Compound, Functional, Elastic tensor component C66 [GPa], observed
α-yttrium, vdW-DF2, 24.3, C66 24.7 GPa